Computed values

With r2SCAN+SOC, we obtain for intermetallic Hf2Pd3PtAu2 in C222 (remark: doubtful: it includes the strain energy of another functional's geometry) a HfPd2Au–HfPt2Au mixing energy (I4/mmm endmembers as reference) of -9.300 meV atom⁻¹.
With r2SCAN+SOC, we obtain for intermetallic Hf2PdPt3Au2 in C222 (remark: doubtful: it includes the strain energy of another functional's geometry) a HfPd2Au–HfPt2Au mixing energy (I4/mmm endmembers as reference) of -9.086 meV atom⁻¹.